HISS run on Sr2CaAu3Si6 [C2/m, monoclinic] finished: atomic volume = 21.1 Å³/atom
HSE06 run on BaCuZnIn [R3m, rhombohedral] (remark: doubtful: it includes the strain energy of another functional's geometry) finished: formation enthalpy = -0.22 eV/atom
LDA (VWN) run on Zr3VRu4 [Im-3m, cubic] finished: calculated electronic band gap = 0.00 eV
PBEsol run on Au3Ge [Pm-3m, cubic] finished: formation enthalpy = 0.08 eV/atom